DFT results

* tetragonal SrRhPb3 [I4mm, tetragonal]: DFT (r2SCAN) net magnetic moment μ 0.00 μ_B/atom
* rhombohedral SbAsO3 [R3m, rhombohedral]: a calculation of effective masses (r2SCAN on HSE06's structure, without spin-orbit coupling) r2SCAN-calculated average mh* 1.04 mₑ, electron density-of-states effective mass 0.51 mₑ, effective electron mass mn* in the direction of lowest mass 0.44 mₑ, maximum directional electron effective mass 0.70 mₑ, interband spacing to the next-higher band at the electron band edge 0.67 eV, valence-band DOS effective mass 2.02 mₑ